First-principles data

Within r²SCAN, the point defect V_O[0] (5-fold site) in Ca6NbO8 [Fm-3m, cubic] (30-atom cell, from the pure elements) is found to have a defect formation energy of 6.87 eV.
Within TM, the point defect V_Mo[0] in NbMoO4 [I-4m2, tetragonal] (30-atom cell, from the pure elements) (remark: doubtful: it includes the strain energy of another functional's geometry) is found to have a defect formation energy of 1.46 eV.
Within WC, the point defect N_As[0] in LaZnAsN [P6_3mc, hexagonal] (32-atom cell, from the pure elements) (remark: doubtful: it includes the strain energy of another functional's geometry) is found to have a defect formation energy of 0.95 eV.
Within SCAN, a neutral Si-on-Ge antisite in Zn2GeSiN4 [I-42m] (40-atom cell, from the pure elements) (remark: doubtful: it includes the strain energy of another functional's geometry) is found to have a defect formation energy of -2.38 eV.
Within GGA-PBEsol, a neutral Sn-on-Sc antisite (site 1 of 2) in Sc4SnBiN2 [P-6m2] (32-atom cell, from the pure elements) is found to have a defect formation energy of 4.06 eV.
A neutral Si-on-Sn antisite in Sn2GeSiO8 [P2/m] (48-atom cell, from the pure elements) was studied in SOGGA11 (remark: doubtful: it includes the strain energy of another functional's geometry), where its defect formation energy equals -2.38 eV.
Within PET-OMAD-S (machine-learned potential), the point defect Mg_i[0] in MgCd2S2Se [Cm, monoclinic] (36-atom cell, from the pure elements) is found to have a defect formation energy of 1.01 eV.
The point defect V_Sb[0] (next to 2 Al and 2 Ga) in ordered Ga0.75Al0.25Sb [P-4m2, tetragonal] (32-atom cell, from the pure elements) was studied in GGA-PBEsol, where its defect formation energy equals 2.96 eV.
The point defect V_Ta[0] in TaFe2Al [P4/mmm, tetragonal] (32-atom cell, from the pure elements) was studied in HSE (remark: doubtful: it includes the strain energy of another functional's geometry), where its defect formation energy equals 5.93 eV.
The point defect V_Pd[0] in Ba8Pd3P [R-3m, rhombohedral] (24-atom cell, from the pure elements) was studied in MACE-MPA-0 (machine-learned potential), where its defect formation energy equals 1.22 eV.
The point defect S_Pt[0] in a sheet of Hf2Pt2S3Se5 (36-atom cell, from the pure elements) was studied in SevenNet-l3i5 (machine-learned potential), where its defect formation energy equals 2.06 eV.
Within MACE-MPA-0+D3(BJ) (machine-learned potential), the point defect V_Ru[0] in K2RuF2Cl4 [C2/m, monoclinic] (36-atom cell, from the pure elements) is found to have a defect formation energy of 5.50 eV.
Within GGA-PBEsol, the point defect V_B[0] in CrGaB2O6 [R-3, rhombohedral] (40-atom cell, from the pure elements) is found to have a defect formation energy of 6.50 eV.
A neutral Co vacancy (next to 4 Ni and 8 Pt) in Co3Pt4Ni [I4/mmm] (32-atom cell, from the pure elements) was studied in GGA-PBEsol, where its defect formation energy equals 1.18 eV.
The point defect Li_i[0] in TlMnSbI6 [P312, trigonal] (27-atom cell, from the pure elements) was studied in optB88-vdW (remark: doubtful: it includes the strain energy of another functional's geometry), where its defect formation energy equals -1.10 eV.
Within MS-B86bl, the point defect V_Zr[0] (14-fold site) in Zr6MnIn2 [P-62m, hexagonal] (27-atom cell, from the pure elements) (remark: doubtful: it includes the strain energy of another functional's geometry) is found to have a defect formation energy of 2.96 eV.
Within MS0, the point defect Cu_i[0] in CsKAgSb [Ama2, orthorhombic] (32-atom cell, from the pure elements) (remark: doubtful: it includes the strain energy of another functional's geometry) is found to have a defect formation energy of 2.07 eV.
Within SevenNet-0 (machine-learned potential), the point defect P_As[0] (next to 1 Al and 3 Ga) in Ga2AlP2As [P3m1, trigonal] (36-atom cell, from the pure elements) is found to have a defect formation energy of -0.23 eV.
Within GGA-PBEsol, the point defect V_Au[0] (site 1 of 5) in TiAu9 [C2/m, monoclinic] (30-atom cell, Au-rich) is found to have a defect formation energy of 0.58 eV.
Within SevenNet-l3i5+D3(BJ) (machine-learned potential), the point defect V_Cs[0] in double perovskite Cs2NaSbCl6 [Fm-3m, cubic] (30-atom cell, from the pure elements) is found to have a defect formation energy of 4.01 eV.
Within rMS-RPBEl, a neutral Hf vacancy in HfPtNi4 [F-43m] (24-atom cell, from the pure elements) (remark: doubtful: it includes the strain energy of another functional's geometry) is found to have a defect formation energy of 6.36 eV.
The point defect In_Hf[0] in Hf2Zr2Co2In5 [P2/m, monoclinic] (33-atom cell, from the pure elements) was studied in r2SCAN+rVV10, where its defect formation energy equals 1.47 eV.
Within HSE, the point defect O_i[0] in La2YPt2 [P4/mbm, tetragonal] (30-atom cell, from the pure elements) (remark: doubtful: it includes the strain energy of another functional's geometry) is found to have a defect formation energy of -5.70 eV.
A neutral In vacancy (site 2 of 2) in In3AlP4 [I-42m] (32-atom cell, from the pure elements) was studied in GGA-PBEsol, where its defect formation energy equals 4.21 eV.
The point defect V_Al[0] in NbRuNiAl [I-4m2, tetragonal] (32-atom cell, from the pure elements) was studied in PET-OMat-S (machine-learned potential), where its defect formation energy equals 2.65 eV.
The point defect Cu_Ge[0] in CuGe [P6_3/mmc, hexagonal] (32-atom cell, Ge-rich) was studied in r²SCAN, where its defect formation energy equals 0.25 eV.
Within HSE, the point defect V_H[0] (site 2 of 3) in RbCaH6N3 [C2/c, monoclinic] (44-atom cell, from the pure elements) (remark: doubtful: it includes the strain energy of another functional's geometry) is found to have a defect formation energy of 2.30 eV.
Within vdW-DF2, the point defect V_Zn[0] (13-fold site) in NiAg2Zn5 [I4/mmm, tetragonal] (32-atom cell, from the pure elements) (remark: doubtful: it includes the strain energy of another functional's geometry) is found to have a defect formation energy of -1.32 eV.
Within rVV10, the point defect V_Se[0] (next to 3 Mn) in LiZrMn2Se6 [P-3m1, trigonal] (30-atom cell, from the pure elements) is found to have a defect formation energy of 1.46 eV.
The point defect H_i[0] in Y3AgIn5 [P31m, trigonal] (27-atom cell, from the pure elements) was studied in r2SCAN+SOC, where its defect formation energy equals 0.00 eV.
A neutral Y vacancy (site 3 of 3) in Y6ScAlN8 [R-3m] (48-atom cell, from the pure elements) was studied in TM (remark: doubtful: it includes the strain energy of another functional's geometry), where its defect formation energy equals 8.52 eV.
Within GGA-PBEsol, the point defect V_Nb[0] in Hf2Ta2NbC5 [I4/mmm, tetragonal] (50-atom cell, from the pure elements) is found to have a defect formation energy of 5.97 eV.